Calculated properties

[GGA-PBE] rock-salt PbSe in Fm-3m: GH = 27.45 GPa, Young's modulus (Voigt–Reuss–Hill average) = 68.92 GPa, second-order elastic constant C11 = 116.3 GPa, second-order elastic constant C12 = 12.28 GPa, second-order elastic constant C44 = 17.36 GPa [experiment: shear modulus = 25.3 GPa (300 K, from measured sound speeds, ultrasonic pulse-echo), Young's modulus = 65.2 GPa (300 K, ultrasonic pulse-echo), C11 = 124 GPa (cubic), C12 = 19.3 GPa (rock salt, 298 K), C44 = 15.91 GPa (298 K)]
[B3LYP] hafnium zirconate in P-4m2: computed bandgap = 6.2 eV
[GGA-PBEsol] AlFe2W in Fm-3m, using the NbFe2Al cell parameters: DOS near EF (about ±0.2 eV) = 0.814 states/eV per atom, Fermi velocity averaged over the Fermi surface = 1.863 10⁵ m/s, spin polarisation near the Fermi level = 88.36 %, largest local spin magnetic moment μ_spin = 0.527 μ_B
[optB86b-vdW] Si5Sn in Imm2, under 1.5 GPa (remark: doubtful: the gap is so narrow that the bands may be inverted): electron effective mass = 0.27 m0